First-principles data

Calculations on substitutional P on the S site in monoclinic Ag2ZnIn2S5 in #8 with r2SCAN, against HSE06's band edges yield an acceptor CTL w.r.t. VBM of 0.76 eV, an ionisation energy of the defect's deepest level with respect to the closer band edge of 0.49 eV, a defect-related photoluminescence (PL) peak energy of 0.58 eV and a classical capture barrier of 0.48 eV.
With r2SCAN, against HSE06's band edges, we obtain for a Si-on-Se antisite in monoclinic Cu2MgSiSe3S in #8 an acceptor CTL w.r.t. VBM of 1.31 eV and an ionisation energy of the defect's deepest level with respect to the closer band edge of 0.91 eV.
Calculations on substitutional N on the O site in orthorhombic antiperovskite Ca3SiO in #62 with a hydrogen-like model (on r2SCAN's band mass) (remark: a hydrogen-like estimate) yield an acceptor CTL w.r.t. VBM of 0.00 eV and an ionisation energy of the defect's deepest level with respect to the closer band edge of 0.00 eV.
Calculations on Mg on Ga's site in delta-GaSe in P63mc with a hydrogen-like model (on r2SCAN+rVV10's band mass) (remark: a hydrogen-like estimate) yield an acceptor CTL w.r.t. VBM of 0.06 eV and an ionisation energy of the defect's deepest level with respect to the closer band edge of 0.06 eV.
With r2SCAN, against HSE06's band edges, we obtain for Hg on Al's site in Al17O21N3 in P1 an acceptor CTL w.r.t. VBM of 1.63 eV, an ionisation energy of the defect's deepest level with respect to the closer band edge of 1.63 eV, a defect-related photoluminescence (PL) peak energy of 3.00 eV and a classical capture barrier of 1.81 eV.
Calculations on interstitial O in tetragonal InAlP2 in #115 with r2SCAN, against HSE06's band edges yield an acceptor CTL w.r.t. VBM of 1.68 eV and an ionisation energy of the defect's deepest level with respect to the closer band edge of 0.59 eV.
With r2SCAN+rVV10, against HSE06's band edges, we obtain for Cr on Sb's site in Sb4Se3S3 in Pmc21 an acceptor CTL w.r.t. VBM of 1.20 eV, a defect-related photoluminescence (PL) peak energy of 0.74 eV and a classical capture barrier of 0.30 eV.
With r2SCAN, against HSE06's band edges, we obtain for substitutional Ta on the Te site in hexagonal Ba3Te2O9 in #194 an acceptor CTL w.r.t. VBM of 1.37 eV, an ionisation energy of the defect's deepest level with respect to the closer band edge of 1.37 eV, a defect-related photoluminescence (PL) peak energy of 1.72 eV and a classical capture barrier of 0.53 eV.
With r2SCAN, against HSE06's band edges, we obtain for substitutional Sb on the S site in 15R-ZnS an acceptor CTL w.r.t. VBM of 1.61 eV and an ionisation energy of the defect's deepest level with respect to the closer band edge of 1.61 eV.
With r2SCAN+rVV10, against HSE06's band edges, we obtain for substitutional Bi on the Te site in tetragonal Cd3ZnTe4 in #121 an acceptor CTL w.r.t. VBM of 0.77 eV and an ionisation energy of the defect's deepest level with respect to the closer band edge of 0.77 eV.
With r2SCAN, against HSE06's band edges, we obtain for substitutional Mg on the Ga site in monoclinic Ag2Ga2SeS3 in #5 an acceptor CTL w.r.t. VBM of 0.09 eV and an ionisation energy of the defect's deepest level with respect to the closer band edge of 0.09 eV.
With r2SCAN, against HSE06's band edges, we obtain for substitutional Ga on the Si site in 3C-SiC an acceptor CTL w.r.t. VBM of 0.27 eV and an ionisation energy of the defect's deepest level with respect to the closer band edge of 0.27 eV.